Simulation summary

pair of neutral Ru and W atoms in vacuum, lowest state found, referenced to the free atoms by scalar-relativistic LDA (remark: not checked against measurements) → interaction potential at an internuclear distance of 0.8 Å 630.3 eV, interaction potential at an internuclear distance of 0.9 Å 366.9 eV, interaction potential at an internuclear distance of 1 Å 215.3 eV
InGaZnO₄ (amorphous, bare surface), Cl atom (bonded to Ti, and to Zn of the surface) of intact adsorbed TiCl4, surface coverage 0.86 nm⁻² by r²SCAN ΔSCF on r²SCAN+rVV10 geometries (remark: not checked against measurements; one small patch, and a learned potential made the glass) → E_B(Cl 2p3/2) − E_B(Cl 2p3/2, Cl bonded to Ti in TiCl₄ gas) -1.32 eV, Cl 2p3/2 initial-state shift vs. Ti-bound Cl in TiCl₄(g) -0.16 eV, Cl 2p3/2 final-state shift (screening part only) vs. Ti-bonded Cl in TiCl₄(g) -1.16 eV
amorphous Al2O3 with 7.2 OH per nm², reaction O-H* + HfCl4 → O-HfCl3* + HCl at a full inhibitor layer of bis(dimethylamino)dimethylsilane (bound by SiMe2(NMe2)2 + H* → SiC4H12N* + C2H7N; 1.8 per nm²), less one molecule per cell,, 1.11 nm² cell by r²SCAN+rVV10 (remark: one patch of a glass that a learned potential made; the slab has a lower form) → Bader atomic charge of the Hf atom taking part in the reaction, at the transition state 2.60 e, Bader atomic charge of the Cl atom taking part in the reaction, at the transition state -0.30 e
gaseous HfCp2Cl2, name: dichlorobis(cyclopentadienyl)hafnium by ωB97M-V//ωB97X-D3(BJ) → Hf 5d component of the MO hosting the attached electron after geometry relaxation of the anion 51 %, C 2p component of the MO hosting the attached electron after geometry relaxation of the anion 26 %, Cl 3p component of the MO hosting the attached electron after geometry relaxation of the anion 10 %, contribution from outside the free atoms' occupied shells to the extra electron's orbital in the optimised anion 10 %, r_rms (added-electron orbital, anion at its optimized geometry) 2.1 Å
bare C54-phase TiSi₂(001), reaction [C2H3O2]* + Hf(NMe2)4 → NMe2* + [C2H3O2]Hf(NMe2)3* (Hf(NMe2)4 = tetrakis(dimethylamido)hafnium) at a full inhibitor layer of acetic acid (bound by AcOH → C2H3O2* + H*; 3.2 per nm²), less one molecule per cell,, simulation cell cross-section 1.57 nm² by rev-vdW-DF2//r²SCAN+rVV10 (remark: not checked against measurements; an unconfirmed saddle; the slab has a lower form) → TS energy relative to separated reactants -0.09 eV, E_TS − E_IS, with the adsorbed state as initial state (IS) 1.40 eV
initially bare Ni(100), after adsorbing 8.3 H per nm², reaction H(g) → H(surface), 0.96 nm² cell by RPBE//r²SCAN+rVV10 (remark: r2SCAN+rVV10 missed its lab check; its electronic state is in doubt) → mean reaction energy between zero coverage and this coverage -2.66 eV
amorphous mixed oxide of indium, gallium and zinc in the atomic proportions 1:4:1, O atom (bonded to 2 In and 2 Ga; to 1 In and 2 Ga without the defect; 2.74 Å from the defect) at an O vacancy (charge 0; the missing O was bonded to 1 In and 2 Ga; nearest metals Ga at 1.6 Å, Ga at 1.7 Å, In at 2.0 Å, Ga at 3.0 Å and Ga at 3.3 Å) by HSE06 on r²SCAN geometries (remark: such values missed their lab check; a learned potential made the glass) → oxygen-17 quadrupolar coupling C_Q -3.21 MHz
polar orthorhombic Hf₀.₅Zr₀.₅O₂ with Ce substituting for 25% of the cations, zero external stress, one Hf₁₂Zr₁₂Ce₈O₆₄ SQS supercell, one domain, index 1 for the long axis and 3 for the polar axis, pointing along P relative to fluorite by DFT (r2SCAN) (remark: not checked against measurements; functionals disagree widely) → e33 -1.07 C m⁻²
NiSi (Pnma), free-standing 1.28 nm thick (100) film, 20 atomic layers, both faces Si-terminated and cut 0.87 Å above the next Ni layer, 300 K, current along [001] by RPBE on rescaled r²SCAN geometries (remark: not checked against measurements) → Sharvin conductance per unit width 6.13 G₀/nm, ballistic conductance normalised to cross-sectional area 0.366 ×10¹⁵ S/m², ballistic conductance per unit area relative to bulk 0.746, relative conductivity σ/σ_bulk (constant-τ approximation, same τ for both) 0.391
gaseous MoO2(OiPr), name: isopropoxodioxomolybdenum by binary-encounter-Bethe (BEB) theory on Hartree-Fock orbitals with an ωB97M-V threshold (remark: not checked against measurements; Hartree-Fock's electronic state may differ from DFT's) → maximum total electron ionization cross section σ_max 15.1 Å², electron impact energy at maximum σ_ion 88 eV
otherwise H-saturated Ge(110), reaction SiH2(g) → SiH2* (addition to dangling bonds; the Si atom bridges the two sites) at two bonded surface atoms (bare Ge and bare Ge), periodic surface cell, 1.36 nm² by r²SCAN+rVV10 → newly formed Si-Ge bond length in the product (shorter of two) 2.37 Å, longer of the two new Si-Ge bond distances in the product 2.37 Å
gaseous Ni(CO)(PF3), name: carbonyl(trifluorophosphine)nickel by ωB97M-V without VV10//ωB97X-D3(BJ) → permanent dipole moment 1.58 D